DFT results

Task: estimate the HSE06+D3 result for Hf2PtS6 [P-3m1] (-1% uniaxial strain along [11-20]).
Answer: lowest optical phonon at the zone centre (negative if imaginary) 16.48 cm⁻¹

Task: estimate the DFT-r2SCAN result for KInCl3 [R3] (-1% biaxial strain in the (0001) plane).
Answer: static dielectric constant 9.4